otherwise hydrogen-covered silicon (110) surface, reaction SiH2Cl* + H* → SiH2* + HCl(g) (elimination from an adsorbed fragment; the group's Cl leaves with the other site's H, and its Si atom bonds to that site) at two bonded surface atoms (Si-SiH2Cl and Si-H), 1.25 nm² cell / r²SCAN+rVV10 / Cl-H distance at the transition state (a bond that the reaction forms) 1.74 Å / Si-Si distance at the transition state (a bond that the reaction forms) 2.45 Å / Si-Cl distance at the transition state (a bond that the reaction breaks) 2.72 Å / Si-H distance at the transition state (a bond that the reaction breaks) 1.82 Å / lower bound on the transition state's imaginary frequency 630 cm-1
H-terminated Si(001)-(2×1) apart from the reaction site, with one subsurface Sb atom directly below the reaction site, reaction Cl* + H* → HCl(g) (recombinative desorption) at the two atoms of one dimer (Si-Cl and Si-H), 2.36 nm² cell / r²SCAN+rVV10 / Cl-H distance at the transition state (a bond that the reaction forms) 1.61 Å / Si-H distance at the transition state (a bond that the reaction breaks) 1.73 Å / Si-Cl distance at the transition state (a bond that the reaction breaks) 3.37 Å / lower bound on the transition state's imaginary frequency 614 cm-1
otherwise clean Ge(001)-2×1 at ε∥ = +1.5%, reaction Cl* + H* → HCl(g) (recombinative desorption) at neighbouring atoms of two dimers in one row (Ge-Cl and Ge-H), 2.64 nm² cell / r²SCAN+rVV10 / Cl-H distance at the transition state (a bond that the reaction forms) 1.46 Å / Ge-H distance at the transition state (a bond that the reaction breaks) 2.02 Å / Ge-Cl distance at the transition state (a bond that the reaction breaks) 2.61 Å / lower bound on the transition state's imaginary frequency 144 cm-1
otherwise H-covered Ge(110), reaction Cl* + H* → HCl(g) (recombinative desorption) at two bonded surface atoms (Ge-Cl and Sn-H), 1.36 nm² cell / r²SCAN+rVV10 / Cl-H distance at the transition state (a bond that the reaction forms) 1.57 Å / Sn-H distance at the transition state (a bond that the reaction breaks) 2.06 Å / Ge-Cl distance at the transition state (a bond that the reaction breaks) 2.49 Å / lower bound on the transition state's imaginary frequency 729 cm-1
H-terminated Si(001)-(2×1) apart from the reaction site, with one subsurface P atom directly below the reaction site, reaction Cl* + H* → HCl(g) (recombinative desorption) at neighbouring atoms of two dimers in one row (Si-Cl and Si-H), 2.36 nm² cell / r²SCAN+rVV10 / Cl-H distance at the transition state (a bond that the reaction forms) 1.43 Å / Si-H distance at the transition state (a bond that the reaction breaks) 1.98 Å / Si-Cl distance at the transition state (a bond that the reaction breaks) 3.32 Å / lower bound on the transition state's imaginary frequency 30 cm-1
bare monoclinic WO3(001), etch step HCl(g) → Cl (on 1 W) + H (on 1 O) (HCl splitting its H-Cl bond, starting over W and O), 1.08 nm² cell / r²SCAN+rVV10 / Cl-H distance at the transition state (a bond that the reaction breaks) 1.46 Å / lower bound on the transition state's imaginary frequency 224 cm-1
otherwise clean silicon (001)-(2×1) surface, reaction Cl* + H* → HCl(g) (recombinative desorption) at facing atoms of two dimer rows (Si-Cl and Ge-H), 2.36 nm² cell / r²SCAN+rVV10 / Cl-H distance at the transition state (a bond that the reaction forms) 1.46 Å / Ge-H distance at the transition state (a bond that the reaction breaks) 2.08 Å / Si-Cl distance at the transition state (a bond that the reaction breaks) 2.51 Å / lower bound on the transition state's imaginary frequency 262 cm-1
H-covered AlN(0001), reaction GaCl3(g) + H* → GaCl2* + HCl(g) (exchange with a surface group; the molecule's Cl atom bonds to the surface group's H atom, and the rest of the molecule stays on the surface) at a surface Al atom, H on three top atoms in four, 1.00 nm² cell / r²SCAN+rVV10 / Cl-H distance at the transition state (a bond that the reaction forms) 1.66 Å / Al-H distance at the transition state (a bond that the reaction breaks) 2.05 Å / Ga-Cl distance at the transition state (a bond that the reaction breaks) 2.50 Å / lower bound on the transition state's imaginary frequency 986 cm-1
otherwise bare Ge(001)-2×1 with one C atom paired with the first atom in its dimer, reaction Cl* + H* → HCl(g) (recombinative desorption) at neighbouring atoms of two dimers in one row (Ge-Cl and Ge-H), 2.56 nm² cell / r²SCAN+rVV10 / Cl-H distance at the transition state (a bond that the reaction forms) 1.53 Å / Ge-H distance at the transition state (a bond that the reaction breaks) 1.92 Å / Ge-Cl distance at the transition state (a bond that the reaction breaks) 2.63 Å / lower bound on the transition state's imaginary frequency 483 cm-1
H-terminated Si(001)-(2×1) apart from the reaction site, with one subsurface C atom directly below the reaction site, reaction Cl* + H* → HCl(g) (recombinative desorption) at neighbouring atoms of two dimers in one row (Si-Cl and Si-H), 2.36 nm² cell / r²SCAN+rVV10 (remark: the saddle may be that of another motion) / Cl-H distance at the transition state (a bond that the reaction forms) 1.36 Å / Si-H distance at the transition state (a bond that the reaction breaks) 2.21 Å / Si-Cl distance at the transition state (a bond that the reaction breaks) 3.75 Å / lower bound on the transition state's imaginary frequency 18 cm-1
Si(001)-2×1 with H background coverage around the reaction site and one As surface atom at the nearest like site not bonded to that site, reaction Cl* + H* → HCl(g) (recombinative desorption) at the two atoms of one dimer (Si-Cl and Si-H), no H on As, 2.36 nm² cell / r²SCAN+rVV10 (remark: the saddle may be that of another motion) / Cl-H distance at the transition state (a bond that the reaction forms) 1.28 Å / Si-H distance at the transition state (a bond that the reaction breaks) 3.70 Å / Si-Cl distance at the transition state (a bond that the reaction breaks) 2.96 Å / lower bound on the transition state's imaginary frequency 146 cm-1